Simulation summary

alpha-Al2O3 (R-3c, rhombohedral), fluorine substitutional on oxygen next to interstitial hydrogen, spin-polarized, total moment 1 μB at charge state +1 and 0 μB at charge state 0
functional: DD-r2SCAN
remark: one charge is never the lowest (negative U)
mass-weighted displacement ΔQ between the charge states (+1/0): 4.13 amu^½ Å
largest displacement of an atom between the charge states (+1/0): 1.19 Å